DFT results

Crystal  Space group  expt.  Theory  Remark  Bulk over shear modulus  Longitudinal sound speed [km/s]  Transverse sound speed [km/s]  Mean sound speed [km/s]  Debye temperature [K]  Minimum lattice thermal conductivity [W/(m K)]
Ca4C3S  R3m  -  r2SCAN+rVV10  metallic, and in good metals electrons carry most of the heat  2.52  5.88  2.99  3.35  360  0.86
Ca2Rh  Fm-3m  -  r²SCAN  metallic, and in good metals electrons carry most of the heat  2.81  4.12  2.02  2.27  225  0.50
Sr2Zn4SnGe3  P-4m2  -  r²SCAN  metallic, and in good metals electrons carry most of the heat  1.94  4.16  2.30  2.57  276  0.64
Y2Mo3O12  Pba2  -  r²SCAN  -  1.49  4.81  2.86  3.17  370  0.90
SmMn(SeO3)2Cl  P-1  -  r2SCAN+U  -  1.93  4.19  2.32  2.58  306  0.78
rock-salt RbF  Fm-3m  longitudinal speed of sound = 3.42 km/s (rock salt, polycrystal), transverse speed of sound = 1.828 km/s (rock salt, 295 K, Hill average of single-crystal constants, ultrasonic pulse), Debye temperature = 224 K (from elastic constants)  r²SCAN  -  2.15  3.56  1.91  2.13  225  0.52
Ba3CdTa2O9  P-3m1  -  r²SCAN  -  1.98  5.59  3.07  3.42  417  1.1
Ba4PtCuZn2  P-6m2  -  r2SCAN+rVV10  metallic, and in good metals electrons carry most of the heat  3.03  1.97  0.94  1.06  95  0.19